Calculated properties

With r2SCAN, we obtain for Co2Fe2Mn2SiSn in #115 a magnetic moment of 1.66 Bohr magnetons per atom.
With r2SCAN, we obtain for LiNiScSi in #216 a calculated widest band gap in the vicinity of the Fermi level of 0.808 eV and a calculated electronic gap between occupied and empty levels of 0.808 eV.
Calculations on Mo-site Ru in molybdenum trioxide-II in #11 (1/8 substitution) with PBEsol+DMFT yield a largest screened d-shell local moment in the paramagnetic phase of 1.345 Bohr magnetons and a maximum equal-time d-shell moment of 1.989 Bohr magnetons.
Calculations on a (001)-oriented slab of BaCuSe2 (thickness ≈ 9 Å, indices referred to the ordered cell, Te substituted for the outermost Se) with LDA yield a density of electronic states g(E) within roughly 0.2 eV on either side of the Fermi level of 0.437 states/eV per atom.
Calculations on a neutral Al-on-Cu antisite in CoCu2Al4 in R-3m (28-atom cell) with PBEsol+DMFT yield a largest screened d-shell local moment in the paramagnetic phase of 0.364 Bohr magnetons and a maximum equal-time d-shell moment of 1.390 Bohr magnetons.
Calculations on Bi substituting for Ag in Pd2AgTe4 in Fd-3m (1 in 8) with PBEsol (remark: doubtful) yield a substitutional energy of 0.45 eV.
Calculations on Co8Cu in I4/mmm with MEAM (force field) yield a lowest Γ-point phonon frequency excluding acoustic modes (imaginary reported as negative) of 166.4 cm-1.
Calculations on Hf substituting for Nb in NbCu2 in P6/mmm (1 in 12) with PBEsol yield a substitutional energy of -0.49 eV.
Calculations on Mo-site Ge in MgMoN2 in #194 (Ge doping level: 25%) with HSE06 yield a calculated widest band gap in the vicinity of the Fermi level of 1.151 eV and a calculated electronic gap between occupied and empty levels of 1.151 eV.
Calculations on the (010) surface plane of Ca3N6YZr2 in #12 (film thickness 15.1 Å) with r2SCAN yield a density of electronic states g(E) within roughly 0.2 eV on either side of the Fermi level of 0.460 states/eV per atom.
Calculations on an ultrathin sheet of zirconium monotelluride with HSE06 (remark: doubtful) yield a calculated widest band gap in the vicinity of the Fermi level of 0.220 eV and a calculated electronic gap between occupied and empty levels of 0.220 eV.
With r2SCAN+rVV10, we obtain for a neutral Te-site vacancy (site 4 of 4) in Cd7MgTe8 in #42 (32-atom cell, μ_i = μ_i(pure element)) a ΔE_f of 2.99 eV.
With r2SCAN, we obtain for the (010) surface plane of In2MnS6Zr2 in #12 (film thickness 5.4 Å) (remark: not the ground state) a conduction band minimum below the vacuum level of 4.44 eV.
With r2SCAN, we obtain for a neutral Ta-site vacancy in InNbTa in #107 (periodic cell with 27 atoms) a density of electronic states g(E) within roughly 0.4 eV on either side of the Fermi level of 0.752 states/eV per atom.
With mBEEF, we obtain for the (010) surface plane of AgInS3Ti in #63 (film thickness 22.7 Å) (remark: doubtful: it includes the strain energy of another functional's geometry) a surface energy γ of 0.42 J m-2.
Calculations on Ir-site Pb in A15 IrV3 (Pb doping level: 25%) with HSE06 yield a density of electronic states g(E) within roughly 0.4 eV on either side of the Fermi level of 0.623 states/eV per atom.